First-principles data

TaTiWMo [Pmmn, orthorhombic], +3% uniaxial strain along [100] by DFT-PBE → density of states within about 0.2 eV of the Fermi energy 1.002 states/eV per atom
TaWC2 [P3m1, trigonal], -3.6% uniaxial strain along [1-100] by DFT-r2SCAN → density of states within about 0.2 eV of the Fermi energy 0.556 states/eV per atom, Fermi-surface average of v_F 3.471 10⁵ m/s, uniaxial normal stress (compression negative) -3.624 GPa
AlW3Mo4 [P2, monoclinic], +2.4% shear strain between [010] and [100] by DFT-r2SCAN → density of states within about 0.2 eV of the Fermi energy 0.513 states/eV per atom, strain energy 3.122 meV atom⁻¹, stress in shear 2.688 GPa
ordered NiSi0.25Ge0.75 [Pm, monoclinic], +2.4% shear strain between [001] and [010] by r2SCAN+rVV10 → density of states within about 0.2 eV of the Fermi energy 0.272 states/eV per atom
HfTiSiGe [Pm] by DFT-PBE → density of states within about 0.2 eV of the Fermi energy 0.246 states/eV per atom
HfZr3Si2Ge2 [Pm, monoclinic] by DFT-PBE → density of states within about 0.2 eV of the Fermi energy 0.230 states/eV per atom
TlBi2 [P6/mmm, hexagonal] by DFT (LDA) → density of states within about 0.2 eV of the Fermi energy 0.471 states/eV per atom, Fermi-surface average of v_F 10.75 10⁵ m/s, G_H 12.65 GPa, Hill Young's modulus E_H 35.02 GPa, elastic modulus C11 75.48 GPa, elastic modulus C12 62.70 GPa
rhombohedral Ni3Se2 [R32], -1.5% biaxial strain in the (0001) plane by DFT-PBEsol → density of states within about 0.2 eV of the Fermi energy 0.395 states/eV per atom, strain energy 6.091 meV atom⁻¹, average in-plane normal stress (+ tensile, − compressive) -4.446 GPa
ordered BaSi1.5Ge0.5 [Imm2, orthorhombic], +3% uniaxial strain along [010] by LDA+SOC → density of states within about 0.2 eV of the Fermi energy 0.329 states/eV per atom
rock-salt ZrN [Fm-3m] by DFT-r2SCAN → density of states within about 0.2 eV of the Fermi energy 0.324 states/eV per atom, Fermi-surface average of v_F 10.46 10⁵ m/s
ordered CoGe0.5Si0.5 [Pmn2_1, orthorhombic] by SCAN → density of states within about 0.2 eV of the Fermi energy 0.244 states/eV per atom, spin polarisation in the vicinity of the Fermi level 2.27 %, largest atomic spin magnetic moment 0.616 μ_B
KFeSe2 [C2/c, monoclinic], +3% biaxial strain in the (001) plane by DFT-r2SCAN (remark: not the ground state) → density of states within about 0.2 eV of the Fermi energy 0.338 states/eV per atom, spin polarisation in the vicinity of the Fermi level 97.21 %, largest atomic spin magnetic moment 2.766 μ_B [experiment: unstrained KFeSe2 (C2/c): ordered moment = 3 μB (for Fe, moment perpendicular to chain)]
LaYCu2Sb4 [P4mm] by revPBE → density of states within about 0.2 eV of the Fermi energy 0.308 states/eV per atom
B2 nickel monoaluminide, +1.6% biaxial strain in the (111) plane, other dimensions held by DFT-PBE → density of states within about 0.2 eV of the Fermi energy 0.429 states/eV per atom, Fermi-surface average of v_F 7.161 10⁵ m/s, strain energy 7.296 meV atom⁻¹, average in-plane normal stress (+ tensile, − compressive) 5.815 GPa
La2Ge [P6_3/mmc, hexagonal] by DFT-PBE → density of states within about 0.2 eV of the Fermi energy 1.497 states/eV per atom, G_H 16.33 GPa, Hill Young's modulus E_H 44.18 GPa, elastic modulus C11 70.09 GPa, elastic modulus C12 53.72 GPa, elastic modulus C13 30.60 GPa
MnCoB2 [Pmn21], +1% uniaxial strain along [100] by revPBE → density of states within about 0.2 eV of the Fermi energy 0.495 states/eV per atom, spin polarisation in the vicinity of the Fermi level -50.09 %, largest atomic spin magnetic moment 1.640 μ_B